compound & symmetry & functional & cell volume per atom [A^3/atom] \\
\hline
ordered Mg1.5Zn1.5Al2N4 & No. 5 & r2SCAN & 11 \\